Computed values

gas-phase unimolecular decomposition of the CHClI cation to CHCl + I⁺; ωB97M-V//ωB97X-D3(BJ) (remark: not checked against measurements; a ground state's spin is unsure); dissociation energy at 0 K 4.58 eV
gas-phase dissociation TeMe(SH)⁻ → TeMe + SH⁻; ωB97M-V//ωB97X-D3(BJ) (remark: not checked against measurements); dissociation energy at 0 K 0.72 eV
gas-phase dissociation PdCpF⁺ → PdF + Cp⁺; ωB97M-V//ωB97X-D3(BJ) (remark: not checked against measurements); dissociation energy at 0 K 2.46 eV
gas-phase dissociation Mg(thd)⁺ → Mg + thd⁺ (rearranged), thd: 2,2,6,6-tetramethyl-3,5-heptanedionato; ωB97M-V//ωB97X-D3(BJ) (remark: not checked against measurements); dissociation energy at 0 K 3.47 eV
IrF⁻ + Cl dissociation channel of isolated IrFCl⁻; ωB97M-V//ωB97X-D3(BJ) (remark: not checked against measurements); dissociation energy at 0 K 5.22 eV
the gas-phase dissociation BMe2(SiCl3)⁻ → BMe(SiCl3) + CH3⁻; ωB97M-V//ωB97X-D3(BJ) (remark: not checked against measurements); dissociation energy at 0 K 5.36 eV
gas-phase dissociation MoCl(PMe3)2⁻ → Mo(PMe3)2 + Cl⁻; ωB97M-V//ωB97X-D3(BJ) (remark: not checked against measurements); dissociation energy at 0 K 1.70 eV
gas-phase elimination of the SiH3⁻ anion from B(SiH3)Cl2⁻ to leave BCl2; ωB97M-V//ωB97X-D3(BJ) (remark: not checked against measurements); dissociation energy at 0 K 3.05 eV
gas-phase dissociation MoCl5(OMe2)⁻ → MoCl5⁻ + Me2O; ωB97M-V//ωB97X-D3(BJ) (remark: not checked against measurements; far from the other functionals); dissociation energy at 0 K 0.43 eV
BH3(OH2)⁻(g, loosely bound complex) → BH2(OH2)(g) + H⁻(g); ωB97M-V//ωB97X-D3(BJ) (remark: not checked against measurements; the ion is at best metastable; a dipole-bound anion wouldn't show in this basis); dissociation energy at 0 K 3.63 eV
gas-phase dissociation GeCl3(NC4H8)⁺ → GeCl3 + NC4H8⁺ (rearranged), ligand: pyrrolidino; ωB97M-V//ωB97X-D3(BJ) (remark: not checked against measurements); dissociation energy at 0 K 0.06 eV
bond cleavage in the gas-phase Mg(OAc) anion yielding neutral Mg and the OAc anion; ωB97M-V//ωB97X-D3(BJ) (remark: not checked against measurements); dissociation energy at 0 K 1.23 eV
the gas-phase dissociation TiCl3(OSiMe3)⁻ → TiCl3⁻ + OSiMe3; ωB97M-V//ωB97X-D3(BJ) (remark: not checked against measurements); dissociation energy at 0 K 4.98 eV
the gas-phase dissociation PF4⁻ → PF3⁻ + F; ωB97M-V//ωB97X-D3(BJ) (remark: not checked against measurements); dissociation energy at 0 K 5.79 eV
the gas-phase dissociation InBr2I⁺ → InBr2⁺ + I; ωB97M-V//ωB97X-D3(BJ) (remark: not checked against measurements); dissociation energy at 0 K 0.63 eV
the gas-phase dissociation TaCl4(StBu)⁻ → TaCl4⁻ + StBu; ωB97M-V//ωB97X-D3(BJ) (remark: not checked against measurements; a ground state's spin is unsure); dissociation energy at 0 K 3.35 eV
gas-phase dissociation BH2(NEt2)⁺ → BH2⁺ + NEt2; ωB97M-V//ωB97X-D3(BJ) (remark: not checked against measurements); dissociation energy at 0 K 4.90 eV
loss of NO from gas-phase Co(CO)2(NO)(PH3)⁺ to form Co(CO)2(PH3)⁺; ωB97M-V//ωB97X-D3(BJ) (remark: not checked against measurements; far from the other functionals; spin-contaminated); dissociation energy at 0 K 0.82 eV
IrO2H⁻ + H dissociation channel of isolated IrO2H2⁻; ωB97M-V//ωB97X-D3(BJ) (remark: not checked against measurements; a ground state's spin is unsure); dissociation energy at 0 K 1.74 eV
gas-phase dissociation ScH2(NH2)⁺ (rearranged) → ScH(NH2)⁺ (rearranged) + H; ωB97M-V//ωB97X-D3(BJ) (remark: not checked against measurements; a ground state's spin is unsure); dissociation energy at 0 K 2.60 eV
gas-phase fragmentation of the NbCl5(AsH3)⁻ anion to NbCl5⁻ and neutral AsH3; ωB97M-V//ωB97X-D3(BJ) (remark: not checked against measurements; far from the other functionals); dissociation energy at 0 K 0.26 eV
the gas-phase dissociation BMe2(StBu)⁺ → BMe(StBu)⁺ + CH3; ωB97M-V//ωB97X-D3(BJ) (remark: not checked against measurements); dissociation energy at 0 K 1.57 eV
the gas-phase dissociation Ir(allyl)(CO)⁻ → Ir(CO) + allyl⁻; ωB97M-V//ωB97X-D3(BJ) (remark: not checked against measurements); dissociation energy at 0 K 3.54 eV
reaction IrOI⁺(g) → IrI⁺(g) + O(g); ωB97M-V//ωB97X-D3(BJ) (remark: not checked against measurements; a ground state's spin is unsure; spin-contaminated); dissociation energy at 0 K 3.89 eV